According to r2SCAN+rVV10, C4H10N2 in P21/c has an electrons per atom (filled shells, C 2p) of 2.8, a band centre from the valence band top (filled shells, C 2p) of -5.36 eV, an electrons per atom (filled shells, H 1s) of 0.7, a band centre from the valence band top (filled shells, H 1s) of -5.54 eV, an electrons per atom (filled shells, N 2p) of 3.8 and a band centre from the valence band top (filled shells, N 2p) of -4.05 eV. At the DFT-r2SCAN level, the Nb-Be compound NbBe12 in I4/mmm shows an electrons per atom (filled shells, Nb 4d) of 4.1 and a band centre from the Fermi level (filled shells, Nb 4d) of -2.56 eV.